When the Cr-Pt-Zn compound CrPt2Zn in P4/mmm, no. 123 is calculated with r2SCAN meta-GGA, the E_f is -0.52 eV/atom.
We ran RPA@r2SCAN on WIrNi2 in I4/mmm and found that its E_f is -0.07 eV/atom.
When the Cr-Ru-Rh compound CrRu2Rh6 in C2/m, no. 12 is calculated with DFT (PBEsol), the E_f is -0.02 eV/atom.
We ran r2SCAN meta-GGA on AlPS2 in P2/c, no. 13 and found that its E_f is -0.43 eV/atom.
When Hf4Si2CN in P-3m1, no. 164 is calculated with SevenNet-0 (machine-learned potential), the E_f is -1.03 eV/atom.
When the Rh-Pd-Ni-Sn compound RhPdNi2Sn2 in P4mm, no. 99 is calculated with r2SCAN meta-GGA, the E_f is -0.26 eV/atom.
We ran DFT (PBEsol) on Ag2CdGeS3Te in Cm and found that its E_f is -0.27 eV/atom.
When NbSrPO2 in P4/mmm, no. 123 is calculated with DFT (PBEsol), the E_f is -1.99 eV/atom.
We ran DFT-LDA on MgPd5Ag2 in I4/mmm and found that its E_f is -0.26 eV/atom.
We ran DFT-LDA on FePtCu2 in I-4m2 and found that its E_f is -0.03 eV/atom.
We ran DFT-LDA on the Rh-Co-Ni compound RhCo2Ni in Pmm2, no. 25 and found that its E_f is 0.05 eV/atom.
When Al4Ga3As6Sb in Imm2, no. 44 is calculated with r2SCAN+rVV10 (remark: doubtful: it includes the strain energy of another functional's geometry), the E_f is -0.47 eV/atom.
When the Cu-Al compound Cu3Al in P63/mmc, no. 194 is calculated with HSE06 hybrid DFT (remark: doubtful: it includes the strain energy of another functional's geometry), the E_f is -0.18 eV/atom. When Cu3Al (phase not stated) is measured, the formation enthalpy is -16.8 kcal/mol (298 K).
When the titanium niobium nitride TiNbN2 in R-3m, no. 166 is calculated with r2SCAN meta-GGA, the E_f is -1.58 eV/atom.
When K2MoOCl5 (potassium pentachlorooxomolybdate(V)) in I4mm, no. 107 is calculated with DFT (PBEsol), the E_f is -1.60 eV/atom.
We ran AM05 on AlGa3N3P in Ima2, no. 46 (remark: doubtful: it includes the strain energy of another functional's geometry) and found that its E_f is -0.53 eV/atom.
We ran r2SCAN meta-GGA on the Rh-Cu compound Rh3Cu5 in I-4m2, no. 119 (remark: doubtful: it includes the strain energy of another functional's geometry) and found that its E_f is 0.06 eV/atom.
When Au2SrBaS2H2 in P4mm, no. 99 is calculated with r2SCAN meta-GGA, the E_f is -0.76 eV/atom.
We ran PET-OMat-S (machine-learned potential) on the Fe-Co-Ni compound FeCoNi6 in P4/mmm, no. 123 and found that its E_f is -0.03 eV/atom.
We ran MACE-MPA-0 (machine-learned potential) on the W-Pt-Al compound W2PtAl3 in R-3m, no. 166 and found that its E_f is -0.25 eV/atom.
When Ni3ZnO7 in R-3 is calculated with AM05 (remark: doubtful: it includes the strain energy of another functional's geometry), the E_f is -0.84 eV/atom.
We ran DFT (PBEsol) on Sr4In2Au6Sn3Ge5 in Fmm2 and found that its E_f is -0.52 eV/atom.
When Zr3Ti3CoSeS in P-6 is calculated with r2SCAN+rVV10, the E_f is -0.90 eV/atom.
We ran DFT (PBEsol) on Ni6PtPd in Cm and found that its E_f is -0.02 eV/atom.